{"compound": "cubic gallium monoarsenide", "system": "osmium incorporated on the gallium sublattice (Os_Ga), charge 0, spin 1/2, about C3v symmetry, nucleus: As with 1 Os at 2.38 Å and 3 Ga at 2.46 to 2.49 Å, 2.38 Å from the atom with the most spin, mean of 3 alike", "method": "r2SCAN on HSE06 geometries", "remark": "sensitive to the k-mesh", "quadrupole coupling eQVzz/h of ⁷⁵As [MHz]": -21.3, "net spin on the atom (in its Voronoi cell) [electrons]": 0.019}